DFT results

orthorhombic Cs3SbTe4 [Pnma, no. 62], temperature: 300 / Boltzmann equation in r2SCAN+rVV10 / average κ_lat (r2SCAN+vdW, 300 K): 0.24 W/mK / minimum principal component of κph(300 K) from the BTE at the r²SCAN level: 0.20 W/mK / anisotropy factor κ_lat(max)/κ_lat(min) at T = 300 K from the BTE with the r2SCAN meta-GGA: 1.44 / r2SCAN Boltzmann-equation mean phonon linewidth relative to frequency at 300 K: 6.60 % / Wigner coherence term as a fraction of the total lattice thermal conductivity at 300 K (r2SCAN, Boltzmann transport): 48.34 %